Simulation summary

| formula | system | theory | remark | ΔE_pot(t = 5.4 fs) [eV] | ΔE_pot(t = 6.4 fs) [eV] | ΔE_pot(t = 7.3 fs) [eV] | ΔE_pot(t = 49.8 fs) [eV] | ΔE_pot(t = 91.8 fs) [eV] |
|---|---|---|---|---|---|---|---|---|
| pristine Si(100) in the p(2×2) asymmetric-dimer structure | one impact of a neutral 25 eV H atom, incident along the normal, aimed at a point 0.1 Å from the highest Si atom, on a line that passes 0.10 Å from Si at the top and 1.82 Å from Si 1.4 Å below the top, slab at 0 K, depths below the host's highest atom, negative above it | r2SCAN molecular dynamics | the pseudopotentials make the closest collision's repulsion too low; one trajectory, not a mean | -2.80 | -1.28 | -0.18 | 1.48 | 2.08 |